Crystal, Case, Method, Remark, Segregation energy from a substitutional site in bulk Mo (negative if bound) [eV]
Mn impurity at the bcc-Mo Σ13(431)[-111] STGB, "solute swapped for a Mo atom 2.3 Å from the plane of the boundary, one per 1.01 nm² of boundary area", r2SCAN, this method missed its lab check, -0.06
Nb at the coincidence interface of Mo(110) with two sheets of graphene, "substituting for Mo 1.1 Å from the interface plane, one solute atom per 1.12 nm², matched at 16:22 surface cells, rotated by 6.2°, graphene strained by -0.1% and -2.6%", r²SCAN+rVV10, "not checked against measurements; an idealized interface, with no sites tried inside the graphene", -0.37